free-standing monolayer 1H-MoS2 with Re in place of one Mo, periodic sheet model, 81 atoms per supercell
functional: HSE06+rVV10 on r2SCAN+rVV10 geometries
remark: the spin state depends on the k-mesh
ε_HOMO relative to E_vac: -4.72 eV
lowest unoccupied molecular orbital (LUMO) energy with respect to vacuum: -4.29 eV

one Cr atom on defect-free freestanding single-layer GaS, landing site, 64 atoms in the sheet supercell
functional: HSE06+rVV10 on r2SCAN+rVV10 geometries
highest occupied level relative to vacuum on the atom side: -5.45 eV
E_LUMO − E_vac (atom side): -3.55 eV

single Rh adatom on a free-standing pristine 1T-HfS2 monolayer, landing site, 48 atoms in the sheet supercell
functional: HSE06+rVV10 on r2SCAN+rVV10 geometries
highest occupied level relative to vacuum on the atom side: -6.26 eV
E_LUMO − E_vac (atom side): -4.91 eV

one In atom on free-standing monolayer 1H-MoTe2 with one Te vacancy in the upper face, where it lands from above, in a periodic sheet of 62 atoms
functional: HSE06+rVV10 on r2SCAN+rVV10 geometries
highest occupied level relative to vacuum on the atom side: -5.29 eV
E_LUMO − E_vac (atom side): -4.05 eV

single Na atom on freestanding 1T-SnS2 monolayer with two S vacancies at nearest sites on opposite faces, landing site, 46 atoms in the sheet supercell
functional: r2SCAN+rVV10
highest occupied level relative to vacuum on the atom side: -5.05 eV
E_LUMO − E_vac (atom side): -4.64 eV

one Ti atom on free-standing single-layer h-BN from which one hexagonal ring of six atoms is removed, landing site, 66 atoms in the sheet supercell
functional: r2SCAN+rVV10
highest occupied level relative to vacuum on the atom side: -4.98 eV
E_LUMO − E_vac (atom side): -3.59 eV

free-standing monolayer h-BN with a single B vacancy, at 4% biaxial tension, periodic sheet model, 71 atoms per supercell
functional: HSE06+rVV10 on r2SCAN+rVV10 geometries
ε_HOMO relative to E_vac: -6.73 eV
lowest unoccupied molecular orbital (LUMO) energy with respect to vacuum: -4.40 eV

one Ru atom on a perfect hexagonal SiO2 bilayer sheet without a substrate, landing site, 84 atoms in the sheet supercell
functional: HSE06+rVV10 on r2SCAN+rVV10 geometries
highest occupied level relative to vacuum on the atom side: -5.46 eV
E_LUMO − E_vac (atom side): -2.78 eV

one Ga atom on free-standing monolayer 1T-HfS2 with one S vacancy in the upper face, where it lands from above, in a periodic sheet of 47 atoms
functional: HSE06+rVV10 on r2SCAN+rVV10 geometries
remark: the spin state depends on the k-mesh
highest occupied level relative to vacuum on the atom side: -5.08 eV
E_LUMO − E_vac (atom side): -4.82 eV

one Ga adatom on freestanding monolayer h-BN with a ring vacancy of six atoms whose 6 edge atoms each bear one H, landing site, 72 atoms in the sheet supercell
functional: r2SCAN+rVV10
highest occupied level relative to vacuum on the atom side: -3.57 eV
E_LUMO − E_vac (atom side): -2.16 eV

one Ir atom on suspended single-layer 1H-WS2 with two vertically aligned S vacancies, one per face, landing site, 79 atoms in the sheet supercell
functional: HSE06+rVV10 on r2SCAN+rVV10 geometries
highest occupied level relative to vacuum on the atom side: -5.83 eV
E_LUMO − E_vac (atom side): -4.26 eV

one Sn atom on suspended single-layer 1H-WS2 with two vertically aligned S vacancies, one per face, landing site, 79 atoms in the sheet supercell
functional: HSE06+rVV10 on r2SCAN+rVV10 geometries
highest occupied level relative to vacuum on the atom side: -5.48 eV
E_LUMO − E_vac (atom side): -4.53 eV

single Ni adatom on a free-standing pristine 1T-PtSe2 monolayer, landing site, 48 atoms in the sheet supercell
functional: HSE06+rVV10 on r2SCAN+rVV10 geometries
highest occupied level relative to vacuum on the atom side: -5.45 eV
E_LUMO − E_vac (atom side): -4.43 eV

Ru adatom on a free-standing 1H-MoTe2 monolayer containing a single top-layer Te vacancy, deposited from above, final relaxed position, 62 atoms in the periodic sheet
functional: r2SCAN+rVV10
highest occupied level relative to vacuum on the atom side: -5.00 eV
E_LUMO − E_vac (atom side): -4.40 eV

single Cu atom on free-standing monolayer 1H-MoTe2 with one Te of the top layer substituted by O, deposited from above, final relaxed position, 63 atoms in the periodic sheet
functional: HSE06+rVV10 on r2SCAN+rVV10 geometries
highest occupied level relative to vacuum on the atom side: -4.68 eV
E_LUMO − E_vac (atom side): -3.77 eV

one Na atom on defect-free freestanding single-layer GaSe, landing site, 64 atoms in the sheet supercell
functional: HSE06+rVV10 on r2SCAN+rVV10 geometries
remark: the spin state depends on the k-mesh
highest occupied level relative to vacuum on the atom side: -3.03 eV
E_LUMO − E_vac (atom side): -2.75 eV

free-standing monolayer 1H-MoTe2 with O in place of one Te of the upper face, periodic sheet model, 63 atoms per supercell
functional: HSE06+rVV10 on r2SCAN+rVV10 geometries
highest filled level relative to the vacuum (upper face): -5.37 eV
lowest empty level relative to the vacuum (upper face): -3.89 eV

one Mo atom on free-standing pristine monolayer 1H-WS2, where it lands, in a periodic sheet of 81 atoms
functional: HSE06+rVV10 on r2SCAN+rVV10 geometries
highest occupied level relative to vacuum on the atom side: -4.28 eV
E_LUMO − E_vac (atom side): -3.79 eV

free-standing monolayer 1H-WSe2 with two neighbouring Se vacancies in the upper face, periodic sheet model, 79 atoms per supercell
functional: r2SCAN+rVV10
highest filled level relative to the vacuum (upper face): -5.39 eV
lowest empty level relative to the vacuum (upper face): -4.25 eV

Fe adatom on free-standing 1L 1H-WSe2 with a V_W + 3V_Se defect complex of adjacent sites, cut from the upper face, deposited from above, final relaxed position, 77 atoms in the periodic sheet
functional: HSE06+rVV10 on r2SCAN+rVV10 geometries
highest occupied level relative to vacuum on the atom side: -5.30 eV
E_LUMO − E_vac (atom side): -4.38 eV

one Mg atom on free-standing monolayer 1H-MoSe2 with one Se vacancy in the upper face, where it lands from above, in a periodic sheet of 80 atoms
functional: HSE06+rVV10 on r2SCAN+rVV10 geometries
highest occupied level relative to vacuum on the atom side: -5.38 eV
E_LUMO − E_vac (atom side): -3.92 eV

one Ta atom on free-standing single-layer h-BN from which one hexagonal ring of six atoms is removed, landing site, 66 atoms in the sheet supercell
functional: HSE06+rVV10 on r2SCAN+rVV10 geometries
highest occupied level relative to vacuum on the atom side: -5.24 eV
E_LUMO − E_vac (atom side): -3.20 eV

one Zn atom on a perfect hexagonal SiO2 bilayer sheet without a substrate, landing site, 84 atoms in the sheet supercell
functional: HSE06+rVV10 on r2SCAN+rVV10 geometries
highest occupied level relative to vacuum on the atom side: -6.18 eV
E_LUMO − E_vac (atom side): -2.28 eV

one Na atom on free-standing monolayer GaS with one S vacancy in the upper face, where it lands from above, in a periodic sheet of 63 atoms
functional: r2SCAN+rVV10
highest occupied level relative to vacuum on the atom side: -4.13 eV
E_LUMO − E_vac (atom side): -3.50 eV